Formula, Space group, Case, Theory, Result
cubic BeHg3S4, #215, -, HSE06, K0 68 GPa
orthorhombic Co5Ni, #65, "+1.6% uniaxial strain along [100], other dimensions held", r²SCAN+rVV10, density of electronic states g(E) within roughly 0.2 eV on either side of the Fermi level 0.872 states/eV per atom; spin polarisation of the electronic states near the Fermi level -70.32 %; maximum local spin moment 1.974 μ_B; strain energy per atom 2.293 meV/atom; uniaxial stress (tension positive) 4.403 GPa
stannite-type Cu2CdSiTe4, -, -, HSE06, calculated bandgap 1.31 eV
InSbSe2, R-3m, -, LDA, C44 42.39 GPa; isotropic Poisson ratio (VRH) 0.284; polycrystalline longitudinal elastic wave velocity vl 3.559 km/s; S-wave velocity of the polycrystalline material 1.956 km/s; elastic-constant Debye temperature TD 218.4 K
hexagonal PbCdSe2, #186, -1.5% uniaxial strain along [11-20], LDA, calculated bandgap 0.91 eV
tetragonal ordered Mg0.5Hg0.5GeP2, #82, -1.2% uniaxial strain along [001], SevenNet-0+D3(BJ) (machine-learned potential), volume 21.9 Å³ per atom
cubic IrIn2, #225, -, sX-LDA, calculated bandgap 0.00 eV
tetragonal ScTa2Ga4, #139, -1.5% biaxial strain in the (001) plane, PBEsol, density of electronic states g(E) within roughly 0.2 eV on either side of the Fermi level 0.379 states/eV per atom; strain energy per atom 7.265 meV/atom; average in-plane stress (tensile positive) -4.631 GPa